First-principles data

HSE06 on r2SCAN geometries gives an O atom (bonded to 2 Ga and 1 Zn; 3.07 Å from the defect) at interstitial H (charge +1; as a hydroxyl; nearest metals Ga at 2.4 Å, Ga at 2.5 Å, Ga at 2.5 Å, Zn at 3.0 Å and Ga at 3.1 Å) in amorphous Ga-Zn mixed oxide with a molar Ga-to-Zn ratio of 5:1 (remark: such values missed their lab check; a learned potential made the glass) a nuclear quadrupole coupling constant C_Q of ¹⁷O of 4.97 MHz. LAK on r2SCAN+rVV10 geometries gives 2H-WS$_2$ (space group P63/mmc) with Tc replacing 4.17% of the W atoms (7.7×10²⁰ cm⁻³) (bulk layered crystal, periodic array of neutral dopants, at the undoped r2SCAN+rVV10 lattice, site symmetry mm2, no spin-orbit coupling) (remark: not checked against measurements; another form is close in energy, and other methods may prefer it) a mean energy of the second-lowest majority-spin Tc d level in the conduction band relative to the VBM of 1.97 eV, a minimum energy of the second-lowest majority-spin Tc d band within the conduction band, measured from the valence-band edge of 1.77 eV, a top of the second-lowest majority-spin Tc d-derived conduction-band level, measured from the valence band maximum of 2.22 eV, an electron occupancy of the next-to-lowest majority-spin Tc d level lying in the conduction band of 0.0 % and a fraction of the second-lowest majority-spin Tc d conduction-band state localized on Tc of 39 %. LAK on r2SCAN geometries gives an O atom (bonded to 4 In; 3.39 Å from the defect) at an O vacancy with one H 4.0 Å away (charge -1; as H on metal; the missing O was bonded to 4 In; the metals nearest to the vacant site are In at 1.7 Å, In at 1.9 Å, In at 2.0 Å, Zn at 3.7 Å and Ga at 3.8 Å) in amorphous mixed oxide of indium, gallium and zinc in the atomic proportions 4:1:1 (remark: such values missed their lab check; a learned potential made the glass; metals trap two of the electrons, and in HSE06 such forms are almost never as stable as charge +1) a nuclear quadrupole coupling constant C_Q of ¹⁷O of -2.44 MHz. optB88-vdW on rev-vdW-DF2 geometries predicts that an ordered monolayer of the carboxylic acid C13H23F3O2 (R-COOH → RCOO* + ½ H2, R = 12,12,12-trifluorododecyl) on bare (110) surface of NiAl (4.33 molecules per nm², 1 per cell) (remark: not checked against measurements; noisy by about 0.05 eV) has a bare-surface work function Φ$_0$ of 4.92 eV. r2SCAN+rVV10 on r2SCAN geometries gives the recoil ejection of MgF from the surface of bare MgO(100) modified by 2:1 F-for-O replacement (0.7/nm²) (kick along the outward normal to the group MgF as a whole with ligands that it shared with its neighbours, which has 4 Mg-O, 1 Mg-F and 1 F-Mg bonds to the surface and whose Mg lies 1.41 Å below the highest atom, 1.41 nm² cell at 0 K) (remark: not checked against measurements) an unrelaxed removal energy of neutral MgF (all atoms fixed) of 9.34 eV. r2SCAN+rVV10 predicts that a polar o-phase (Pca21) Hf$_{0.5}$Zr$_{0.5}$O$_2$ (111) film with 6 layers of metal ions and vacuum on both sides (polar axis c, Hf and Zr in alternate planes, with 1 × (OH⁻ added on the positive face and H⁺ added on the negative face), doped with 1 Si for Hf per 45 Å² cell, dopants in the middle layers) (remark: not checked against measurements) has a ⟨ECoN⟩ of Si of 4.8, an average bond length around silicon of 1.778 Å, an average Bader charge of Si of 3.20 e and a mean change in the vectors of bonds distant from the dopant sites of 0.03 Å. rev-vdW-DF2 predicts that the reaction Si2H6* → 2 SiH3* on Ru/Si-terminated CsCl-type RuSi(110) precovered with 3.1 PF3 per nm² (0.97 nm² cell) (remark: this method missed its lab check on clean surfaces' barriers; the barrier may be too low, as DFT didn't follow the whole path) has a reverse barrier referenced to the products adsorbed separately of 1.27 eV, an energy of the activated complex relative to the reactant in the gas phase of -1.24 eV and a coverage-induced shift of the transition-state energy from its clean-surface value, both relative to the gas phase of 0.65 eV. HSE06 gives Cd on Ga's site next to Zn on Ga's site in wurtzite GaN in P63mc (charge 0, spin 1, about C1 symmetry, nucleus: Zn with 4 N at 2.00 to 2.02 Å, part of the defect, 2.02 Å from the atom with the most spin) (remark: the isotropic part lacks core polarization) an a$_{iso}$(⁶⁷Zn) of -20.0 MHz and a ⁶⁷Zn anisotropic hyperfine constant b (A∥ = a + 2b) of -2.52 MHz. PBEsol on HSE06 geometries gives Sr on Hf's site next to a vacancy of O in HfZrO4 in Pc (polar orthorhombic phase, Hf and Zr in alternate (001) planes, charge +1, spin 1/2, on the O site with 2 Hf and 1 Zr at a mean 2.11 Å, about C1 symmetry) (remark: this charge is never the stable one) a net unpaired spin on all hafnium atoms combined of -0.01 electrons, a net unpaired spin on all oxygen atoms combined of 1.01 electrons, a net unpaired spin on all strontium atoms combined of 0.01 electrons and a net unpaired spin on all zirconium atoms combined of -0.02 electrons. LAK with a full core hole on r2SCAN geometries gives an O atom (of a hydroxyl; neighbours Zn at 2.06 Å (which has 4 O), Zn at 2.07 Å (4 O), Zn at 2.12 Å (4 O); H at 0.972 Å; 0.97 Å from the defect) at interstitial H (charge +1; as a hydroxyl; nearest metals Zn at 2.3 Å, Zn at 2.4 Å, Zn at 2.5 Å, Zn at 2.8 Å and In at 3.3 Å) in amorphous In-Zn mixed oxide with a molar In-to-Zn ratio of 1:3 (remark: such values missed their lab check; a learned potential made the glass; includes a lasting rearrangement of the glass) a chemical shift of the O K absorption edge onset vs. the same atom with the defect absent of 1.93 eV and an O K-edge XAS centroid shift vs. the same atom in the defect-free structure of 0.48 eV. ωB97M-V/SMD//B3LYP-D4 with 12 explicit outer waters predicts that aqueous [Pd(C2H3O2)(OH)(H2O)2] (square planar, singlet, ligand bound by 1 carboxyl O; ligand, in any protonation state: acetate) has a Σq_IAO(outer H2O) of 0.01 e. HSE06 predicts that B at the Si position ($\mathrm{B_{Si}}$) in beta-Si$_3$N$_4$ (neutral, 1 unpaired electron) has an on-site force constant of B along the softest direction of 11.8 eV/Å², an on-site force constant of B along the intermediate principal axis of 25.2 eV/Å² and a largest eigenvalue of the on-site force-constant matrix of B of 25.9 eV/Å². transition-state theory on r2SCAN+rVV10 gives one He atom in amorphous MgAl2O4 (at one cell's bottleneck, in a ring of 3 Al, 1 Mg and 4 O atoms, centred 1.79 Å from the nearest atom of the undisturbed glass, closest contact He to Al 1.87 Å) (remark: not checked against measurements; a learned potential made the glass; uncertain by an order of magnitude or more; a real film may be far more permeable) a base-10 logarithm of the gas permeability of that cell in mol/(m·s·Pa) at 25 °C in the dilute limit of -43.4, a base-10 logarithm of the gas permeability of that cell in mol/(m·s·Pa) at 200 °C in the dilute limit of -32.4 and a base-10 logarithm of the gas permeability of that cell in mol/(m·s·Pa) at 400 °C in the dilute limit of -26.8. r2SCAN on r2SCAN+rVV10 geometries predicts that a surface Hf atom (bonded to 6 O, and to O of the adsorbate; 1.5 Å below the adsorbate-free surface's top heavy atom) beside the adsorbed product of the step O-AlMe(OiPr)* + H2O → O-Al(OH)(OiPr)* + CH4 (earlier: AlMe2(OiPr) monomer binds at O-H and loses Me as CH4) on hydroxylated monoclinic HfO$_2$ ($\bar{1}$11) facet with 2.3 terminal OH and 2.3 μ-OH groups per nm² (coverage 0.76 per nm²) (remark: the product may have lower forms) has a ground-state Bader charge of Hf of 2.68 e and a Bader charge of Hf with the core hole (hole charge included) of 2.81 e. optB86b-vdW on r2SCAN geometries predicts that vacancy-assisted In migration in Ru$_2$Al$_3$ in I4/mmm (on Ru's site, paired with a vacancy of Ru, rich limits set by the pure elements or spontaneous vacancies, ignoring other compounds) (remark: the same calculation in r2SCAN missed its lab check; an upper bound; diffusion in real samples may be far faster) has a Q with thermal equilibrium vacancies (Ru-rich limit) of 5.26 eV and a Q with thermal equilibrium vacancies (Al-rich limit) of 3.59 eV. RPBE on r2SCAN geometries predicts that an P atom inserted into amorphous Ru$_{72}$B$_{28}$ (relaxed from the largest voids, mean over sites) (remark: not checked against measurements; a learned potential made the glass) has a solution energy with respect to elemental bulk P of -0.73 eV. r2SCAN with HSE06 band edges gives interstitial Na in GaAl3P4 in P-43m (an ordered alloy, with the pure elements as reservoirs) (remark: a lower state may be missing; not checked against measurements) a formation energy ΔE$_f$ with the Fermi level at the center of the bandgap of 1.05 eV and an energetically most favorable charge state, Fermi level halfway between VBM and CBM of 1 e. LAK on r2SCAN geometries gives an In atom (bonded to 5 O; to 6 O without the defect; 2.17 Å from the defect) at an O vacancy (charge +2; the missing O was bonded to 2 In and 2 Zn; nearest metals In at 2.0 Å, In at 2.2 Å, Zn at 2.6 Å, Zn at 2.9 Å and Zn at 3.1 Å) in amorphous mixed oxide of indium, gallium and zinc in the atomic proportions 3:1:1 (remark: such values missed their lab check, which had only other elements; a learned potential made the glass; includes a lasting rearrangement of the glass) a QCC C_Q for In-115 of 104 MHz. DLPNO-CCSD(T)/CBS//B3LYP-D4 plus ωB97M-V/SMD solvation gives the aqueous cleavage of the Si-N bond of SiF3-N(SiH3)2 (a cluster model of silicon nitride) by OH⁻ (no further explicit waters, etchant at 1 mol/L, associative path) (remark: this method missed its lab check; with so few waters the barrier may be far off; ωB97M-V's Si-N barriers are far below those from measured etch rates) a ΔG‡(25 °C, largest rise from reactants or any earlier minimum) of 94.7 kJ/mol and a log10 of the reaction rate per bond in 1/s from the Eyring equation at 25 °C with 1 M etchant of -3.8. TASK on r2SCAN geometries predicts that Mo-doped ZnO (P63mc, 1.39% of Zn sites substituted, 5.9×10²⁰ cm⁻³) (periodic array of neutral dopants, at the undoped r2SCAN lattice, site symmetry 3m, no spin-orbit coupling) (remark: the same calculation in HSE06 missed its lab check) has an electron optical mass of 0.477 m_e and an unscreened plasma frequency of 1.84 eV. rev-vdW-DF2 predicts that Ru(acac)3 adsorbed on Ru(0001) precovered with 5.0 CH3 per nm² (1.59 nm² cell, acac: acetylacetonate) has a Bader net charge Q$_{ads}$ of -1.04 e, an adsorption-induced work function change of -0.21 eV and an ω$_{max}$ of the adsorbate (harmonic) of 3102 cm⁻¹. r2SCAN+rVV10 predicts that polar orthorhombic (Pca21) HfO$_2$ with Y on 9.38% of the cation sites and V on 9.38% of the cation sites (stress-free, one quasi-random Hf26Y3V3O64 cell) has a unit-cell volume per cation site of 33.70 Å^3 and a mean polar displacement of the anions from their fluorite sites of 0.206 Å. HSE06-D3(BJ)//r2SCAN+rVV10 predicts that the etch step (*Si)3SiBr + Br(g) → (*Si)2SiBr2 + *Si• (Br• breaking the Si-Si back bond) on Si(111), with one H on each top Si atom (1.15 nm² cell) (remark: this method missed its lab check on barriers; a barrierless path may exist; its electronic state is in doubt; semilocal DFT tends to lower or remove radicals' barriers; the etchant has already bound at the start; the saddle may be that of another motion; without the halogen atom's spin-orbit coupling) has a transition-state energy relative to the separated reactants of -0.18 eV. PBEsol predicts that a cluster of 4 In atoms on the clean W termination of WC(0001) (lowest form found, unreacted with the surface) (remark: the same calculation in r2SCAN+rVV10 missed its lab check; a larger cell may hold a lower, longer shape) has a per-atom dissociation energy of the supported cluster into isolated adatoms of 0.43 eV, a binding energy of one atom to the rest of the adsorbed cluster, relative to an isolated adatom (positive if bound) of 0.62 eV, an energy released per atom on forming the adsorbed cluster from free gas-phase atoms (positive if exothermic) of 3.39 eV and an energy cost of dividing into two surface-bound clusters with 2 and 2 atoms of 0.78 eV. transition-state theory on rev-vdW-DF2//r2SCAN+rVV10 gives the reaction O-H* + In(NMe2)3 → O-In(NMe2)2* + HNMe2 (first ligand exchange) on a-InGaZnO$_4$ slab with a surface OH concentration of 6.9 per nm² (1.16 nm² cell) (remark: r2SCAN+rVV10 missed its lab check on barriers; a barrierless path may exist; a higher saddle may lie on the way; a lower path may exist; one patch of a glass that a learned potential made; the products lie above the transition state) a base-10 log of the elementary-step rate constant, in s⁻¹, from the adsorbed initial state at 100 °C of 4.0, a base-10 log of the elementary-step rate constant, in s⁻¹, from the adsorbed initial state at 200 °C of 5.9, a base-10 log of the elementary-step rate constant, in s⁻¹, from the adsorbed initial state at 300 °C of 7.1 and a base-10 log of the elementary-step rate constant, in s⁻¹, from the adsorbed initial state at 400 °C of 8.0. optB88-vdW//rev-vdW-DF2 predicts that AlCl* + H* → Al* + HCl* on the Rh(100) surface (remark: the same calculation in rev-vdW-DF2 missed its lab check; freeing the products takes more than this barrier; only an estimate, as no saddle converged; a reactant or product has no intact minimum) has a transition-state energy relative to the separately adsorbed reactants of 1.83 eV. r2SCAN+rVV10//rev-vdW-DF2 predicts that Hf(NH2)F4* → Hf(NH)F4* + H* on Hf/N-terminated HfN(100) (remark: this method puts whole depositions too far uphill) has a ΔE$_r$ (each adsorbed species calculated separately) of -0.57 eV. r2SCAN with half a core hole gives an O atom (of a hydroxyl; neighbours In at 2.10 Å (which has 5 O), In at 2.20 Å (6 O); H at 1.008 Å; 1.01 Å from the defect) at interstitial H (charge +1; as a hydroxyl; nearest metals Zn at 2.5 Å, In at 2.6 Å, In at 2.7 Å, Zn at 2.9 Å and In at 3.1 Å) in amorphous In-Ga-Zn oxide (In:Ga:Zn = 2:1:2) (remark: such values missed their lab check; a learned potential made the glass) a chemical shift of the O K absorption edge onset vs. the same atom with the defect absent of 1.49 eV and an O K-edge XAS centroid shift vs. the same atom in the defect-free structure of 1.58 eV. r2SCAN+rVV10 predicts that the etch step PF3(g) → F (on 2 Ga) + PF2 (on 1 Ga and 1 O), with the surface's Ga-O parted (PF3 breaking its P-F bond) on clean (010) face of beta-Ga$_2$O$_3$ (1.37 nm² cell) (remark: the surface is metastable, as it has a lower form; charges from the smooth valence density) has a sum of the Bader charges of the atoms from the gas phase (products adsorbed) of 0.19 e. HSE06 predicts that H interstitial close to the Si(111)/Si$_3$N$_4$ interface (0.3 Å into the Si from interface 1, bonded to 1 N at charge +1, bonded to 1 Si at charge -1) (remark: one site in one model; its depth differs with its charge; this method missed its lab check) has a disproportionation energy U_eff for 2 D^q → D^(q+1) + D^(q−1), q = 0 of -0.33 eV. HSE06 on r2SCAN geometries predicts that a Zn atom (bonded to 5 O; to 4 O without the defect; 2.64 Å from the defect) at interstitial H (charge -1; as a hydroxyl; nearest metals Zn at 2.5 Å, Zn at 2.6 Å, Zn at 2.6 Å, Zn at 2.7 Å and In at 2.7 Å) in amorphous In-Zn mixed oxide with a molar In-to-Zn ratio of 1:5 (remark: such values missed their lab check; a learned potential made the glass; it may ionize in a larger cell; metals trap two of the electrons, and in HSE06 such forms are almost never as stable as charge +1; includes a lasting rearrangement of the glass) has a ⁶⁷Zn NMR quadrupolar coupling parameter C_Q of 14.3 MHz. r²SCAN gives an O-vacancy defect close to the Al$_2$O$_3$-on-In$_{0.5}$Ga$_{0.5}$As(001) interface (In$_{0.5}$Ga$_{0.5}$As termination: As) (2.1 Å into the amorphous Al2O3 from interface 2, the lower As-terminated (001) face of In0.5Ga0.5As against Al2O3, at a site bonded to 3 Al) (remark: one site in one model; shallow levels aren't counted) a stable charge state across the In$_{0.5}$Ga$_{0.5}$As band gap of 0.00 e.